DFT results

r2SCAN+rVV10 predicts that tetrakis(tert-butoxo)hafnium adsorbed on a full inhibitor layer of aniline (bound by aniline → C6H6N* + ½ H2; 5.4 per nm²) on bare copper(111) (1.48 nm² cell) (remark: not checked against measurements) has a molecular adsorption energy (negative if bound) of -0.72 eV.